Calculated properties

Compound; Case; Method; Remark; Result
gas-phase reaction Ti(CH3CH(CH3)O)4 → Ti(CH3CH(CH2)O)(CH3CH(CH3)O)2 + CH3CH(CH3)OH; -; ωB97M-V//PBE0-D3(BJ); not checked against measurements; reaction enthalpy at 298 K 217.6 kJ/mol
gas-phase conversion of Ti(CH3)Cl3 to Ti(SiH3)(CH3)Cl2 via silylation by Si2H6 with release of SiH3Cl; -; ωB97M-V//ωB97X-D3(BJ); not checked against measurements; "reaction enthalpy at 298 K 86.2 kJ/mol; Gibbs energy of reaction at 100 °C and 1 bar 78.0 kJ/mol; Gibbs energy of reaction at 200 °C and 1 bar 76.7 kJ/mol; Gibbs energy of reaction at 300 °C and 1 bar 75.5 kJ/mol; Gibbs energy of reaction at 400 °C and 1 bar 74.5 kJ/mol"
gas-phase reaction SiBrI3 → SiI3 + Br; -; r²SCAN+rVV10//PBE0-D3(BJ); not checked against measurements; reaction enthalpy at 298 K 335.3 kJ/mol
gas-phase reaction W(OMe)5 → WH(OMe)4 + HCHO; -; r²SCAN-D4//PBE0-D3(BJ); not checked against measurements; reaction enthalpy at 298 K 204.9 kJ/mol
the gas-phase reaction SbEt3 + H2O → SbEt2(OH) + C2H6; -; CCSD(T)//PBE0-D3(BJ); not checked against measurements; reaction enthalpy at 298 K -36.5 kJ/mol
gas-phase reaction AlCl2(NEt2) → AlCl2(NHEt) + C2H4; -; CCSD(T)//PBE0-D3(BJ); not checked against measurements; reaction enthalpy at 298 K 69.3 kJ/mol
oxidative-addition channel of the gas-phase Rh(acac)(CO) + HCl reaction leading to RhH(acac)Cl(CO); acac: acetylacetonate; ωB97M-V//ωB97X-D3(BJ); this method missed its lab check on transition metals' reaction enthalpies; "reaction enthalpy at 298 K -116.7 kJ/mol; Gibbs energy of reaction at 100 °C and 1 bar -62.7 kJ/mol; Gibbs energy of reaction at 200 °C and 1 bar -47.9 kJ/mol; Gibbs energy of reaction at 300 °C and 1 bar -33.3 kJ/mol; Gibbs energy of reaction at 400 °C and 1 bar -18.7 kJ/mol"
gas-phase reaction CH3OH → CH3 + OH; -; CCSD(T)//PBE0-D3(BJ); -; reaction enthalpy at 298 K 379.4 kJ/mol
gas-phase reaction Al(Me-amd)(CH3)2 → Al(CH3NC(CH3)NCH2)(CH3)2 + H; Me-amd: N,N'-dimethylacetamidinate; optB88-vdW//PBE0-D3(BJ); not checked against measurements; reaction enthalpy at 298 K 346.9 kJ/mol
gas-phase addition pathway from MoOCl4 + NH3 to Mo(NH2)(OH)Cl4; -; r²SCAN-D4//ωB97X-D3(BJ); not checked against measurements; reaction enthalpy at 298 K 59.5 kJ/mol
gas-phase reaction CH3CH(CH3)NCCHNC(CH3)CH3 → CH3C(CH3)NCHCN + CH3CHCH3; -; PBE0-D3(BJ); not checked against measurements; "reaction enthalpy at 298 K 182.4 kJ/mol; reaction entropy at 298 K and 1 bar 203 J/(mol K)"
gas-phase reaction InH3 → InH + H2; -; PBE0-D3(BJ); not checked against measurements; "reaction enthalpy at 298 K 17.5 kJ/mol; reaction entropy at 298 K and 1 bar 109 J/(mol K)"